Computed values

| Compound | Space group | Functional | Remark | Highest zone-center phonon frequency [cm-1] |
|---|---|---|---|---|
| L12 Ni3Co | Pm-3m | DFT (LDA) | without LO-TO splitting | 301 |